First-principles data

MoClI₃ (P6₃mc) (at the lattice parameters of HfClI₃) was studied in HSE06+D3, where its largest single-site spin moment (m_max) equals 1.633 Bohr magnetons.